## α-cristobalite SiO2(101) with a single-silanol density of 4.9 nm⁻², reaction O-H* + SiHMe3 → O-SiMe3* + H2 (first ligand exchange), 1.63 nm² supercell
HSE06-D3(BJ)//r²SCAN+rVV10 with a ωB97M-V cluster correction results
remark: not checked against measurements
energy of adsorption of the unreacted species (exothermic taken as negative): -0.45 eV
reaction energy from separated reactants to separated products: -1.42 eV
energy change on going from infinitely separated reactants to surface-bound products, before any desorb: -1.50 eV
E_des of the gas-phase product: 0.08 eV

## H-covered Si(111), reaction SnCl2(g) + H* → SnHCl2* (insertion in a surface bond) at a surface Si atom, 1.15 nm² cell
HSE06-D3(BJ)//r²SCAN+rVV10 results
remark: not checked against measurements
energy of adsorption of the unreacted species (exothermic taken as negative): -0.66 eV
ΔE_rxn (separated reactants → product): -0.70 eV

## clean monoclinic HfO2(-111), reaction GaMe3 → GaMe2* + Me* (dissociative adsorption), 1.31 nm² supercell
HSE06-D3(BJ)//r²SCAN+rVV10 results
remark: not checked against measurements
energy of adsorption of the unreacted species (exothermic taken as negative): -1.67 eV
ΔE_rxn (separated reactants → product): -1.40 eV

## Ge(100)-(2×1) with one SH and one H per dimer, all SH on the same side of the dimer row, reaction S-H* + SiH3(NiPr2) → S-SiH3* + HNiPr2 (first ligand exchange), 1.28 nm² surface cell
ωB97M-V//r²SCAN+rVV10 results
remark: not checked against measurements
precursor-state adsorption energy before reaction (negative = bound): -0.64 eV
reaction energy from separated reactants to separated products: -0.54 eV
reaction energy excluding product desorption (separated reactants to adsorbed products): -1.07 eV
desorption energy of the gas-phase product: 0.53 eV

## hydroxylated α-Al2O3(0001), with 15.3 bridging OH per nm², reaction O-H* + SiMeCl3 → O-SiMeCl2* + HCl (first ligand exchange), 1.37 nm² supercell
r²SCAN+rVV10 results
remark: not checked against measurements
energy of adsorption of the unreacted species (exothermic taken as negative): -0.52 eV
reaction energy from separated reactants to separated products: -0.31 eV
reaction energy from separated reactants to separated products at the most favorable site found: -0.41 eV

## Y2O3 (bixbyite), (111) surface, no adsorbates, ligand transfer O* + BF3 → O-BF2* + F*, which hands F to a top Y atom (originally bonded to 5 O), 1.94 nm² surface cell
RPBE//r²SCAN+rVV10 results
remark: not checked against measurements
adsorption energy of the unreacted molecule (negative = exothermic): -1.99 eV

## GaAs (001) (clean, c(4x4) beta reconstruction), reaction Bi(CH3)3(g) → Bi(CH3)2* + CH3* (dissociative adsorption) at the two atoms of one dimer (bare As and bare As), middle dimer in its block, cell area 1.28 nm²
rev-vdW-DF2//r²SCAN+rVV10 results
remark: not checked against measurements
precursor-state adsorption energy before reaction (negative = bound): -0.37 eV
ΔE_rxn from the separated reactants to the product: -0.69 eV

## clean AlN(10-10) surface, reaction CBr4(g) → CBr3* + Br* (dissociative adsorption; CBr3 goes to the Al atom and Br to the N atom) at two bonded surface atoms (bare Al and bare N), 1.23 nm² supercell
HSE06-D3(BJ)//r²SCAN+rVV10 results
remark: not checked against measurements
energy of adsorption of the unreacted species (exothermic taken as negative): -1.42 eV

## InN(0001) with adsorbed H, reaction B(C2H5)3(g) + H* → B(C2H5)2* + C2H6(g) (exchange with a surface group; the molecule's C atom bonds to the surface group's H atom, and the rest of the molecule stays on the surface) at a surface In atom, three out of four top-layer atoms carry H, 1.30 nm² simulation cell
rev-vdW-DF2//r²SCAN+rVV10 results
remark: not checked against measurements
precursor-state adsorption energy before reaction (negative = bound): -0.59 eV
reaction energy from separated reactants to separated products: -0.24 eV
reaction energy excluding product desorption (separated reactants to adsorbed products): -0.40 eV
desorption energy of the gas-phase product: 0.17 eV

## Si0.5Ge0.5(100)(2×1) with one F per dimer atom, etch step (*Si)GeF3 + F2(g) → *SiF + GeF4(g) (F2 breaking the last Ge-Si back bond; once the site has reacted with 2 F2), one Ge at the site coordinated before the step to F at 1.70, 1.74 and 1.75 Å and Si at 2.38 Å, 1.22 nm² simulation cell
r²SCAN+rVV10 results
remark: not checked against measurements; one random arrangement of the alloy
adsorption energy of the unreacted molecule (negative = exothermic): -0.18 eV

## β-phase Si3N4(0001) with surface group densities of 6.0 nm⁻² (NH2) and 6.0 nm⁻² (NH), reaction N-WCl4* + N2H4 → N-WCl3(NHNH2)* + HCl (co-reactant's ligand exchange; following N-H* + WCl5 → N-WCl4* + HCl; the grafted W is bonded to one N of the surface; one surface proton has also moved), 1.50 nm² surface cell
r²SCAN+rVV10 results
remark: not checked against measurements
precursor-state adsorption energy before reaction (negative = bound): -1.11 eV
reaction energy from separated reactants to separated products: 0.56 eV
reaction energy at the most stable site found, from separated reactants to separated products: 0.35 eV
reaction energy excluding product desorption (separated reactants to adsorbed products): 0.10 eV
desorption energy of the gas-phase product: 0.45 eV